Hf5C3Bi2 (I4/mmm, no. 139); r2SCAN; bulk modulus 61 GPa
Si5O4N4 (Pca21); r2SCAN; bulk modulus 150 GPa